Task: estimate the r2SCAN result for a (110)-oriented surface of ZnBa2Sb2 (space group Ibam).
Answer: E_surf 0.5 J m⁻²

Task: estimate the r²SCAN+rVV10 result for a (11-20)-oriented surface of InScTe3 (space group R3c).
Answer: E_surf 0.6 J m⁻²

Q: What does r2SCAN give for a (011)-oriented surface of Cu2SiSeS2 (space group Imm2) (remark: may be polar)?
A: The E_surf is 0.4 J m⁻².

Q: What does r2SCAN give for a (10-14)-oriented surface of ScCsTe2 (space group R-3m)?
A: The E_surf is 0.2 J m⁻².

Task: estimate the r2SCAN result for the (110) surface of SbP2O7 (space group P21/c) (remark: perhaps lowered by a distortion).
Answer: E_surf 0.9 J m⁻²

Task: estimate the r²SCAN+rVV10 result for a (210)-oriented surface of Y3CSb (space group P4/mbm).
Answer: E_surf 1.2 J m⁻²

Q: What does r²SCAN+rVV10 give for a (103)-oriented surface of In3SbTe2 (space group Immm)?
A: The E_surf is 0.4 J m⁻².

Q: What does r2SCAN give for a (100)-oriented surface of Hf3O3N2 (space group Cmcm)?
A: The E_surf is 1.3 J m⁻².